Calculations on the reaction H* + H* → H2(g) (recombinative desorption) at neighbouring atoms of two dimers in one row (Ge-H and Ge-H) on H-covered Si(001)-2×1, with its top layer of Ge (2.36 nm² cell) with HSE06-D3(BJ)//r2SCAN+rVV10 (remark: r2SCAN+rVV10 missed its lab check on barriers) yield a ΔE‡ of 1.73 eV, a barrier for the back reaction of the adsorbed products of 0.03 eV and an overall activation energy, largest rise from any state to a later one, with desorption included of 1.78 eV.
Calculations on the reaction Mo(PhEt)2 → C16H19Mo* + H* (by C-H scission; Mo(PhEt)2 = bis(ethylbenzene)molybdenum) at a full inhibitor layer of butanethiol (bound by BuSH → C4H9S* + ½ H2; 5.9 per nm²) on bare Mo(110) slab (1.54 nm² cell) with r2SCAN+rVV10 (remark: not checked against measurements; from a constrained structure, not a true saddle; the inhibitors move aside, over an unknown barrier) yield an energy barrier with respect to the adsorbed state of 4.70 eV.
With HSE06-D3(BJ)//r2SCAN+rVV10, we obtain for the reaction O-H* + O-HfCl3* → (O)2HfCl2* + HCl (later ligand exchange; following O-H* + HfCl4 → O-HfCl3* + HCl; the grafted Hf is bonded to one O and one OH of the surface) on amorphous InGaZnO4 with 6.9 OH per nm² (1.16 nm² cell) (remark: r2SCAN+rVV10 missed its lab check on barriers; a higher saddle may lie on the way; no saddle was found; one patch of a glass that a learned potential made) a ΔE‡ of 1.56 eV.
Calculations on the etch step *NH2 + *NH → *N + NH3(g) (NH3 forming from NH2 and a neighbouring NH; once the site has reacted with 3 HF) on bare β-Si3N4(0001) (1.50 nm² cell) with HSE06-D3(BJ)//r2SCAN+rVV10 (remark: not checked against measurements; the initial surface may have a lower form; the surface is metastable, as it has a lower form) yield a kinetic barrier of 0.98 eV, an ETS − E_products(ads) of 1.29 eV and an overall energy barrier, desorption included (largest energy rise from any state to any later state) of 2.54 eV.